First-principles data

orthorhombic AlGaNSb [Pmm2, orthorhombic] by AM05 → ΔEf -0.13 eV/atom